Simulation summary

According to PBEsol, Sr4GeSeTe4 [R3m] has a ΔHf of -1.40 eV/atom.
At the MACE-MPA-0 (machine-learned potential) level, CdZnO2 [P4/nmm] shows a ΔHf of -0.98 eV/atom.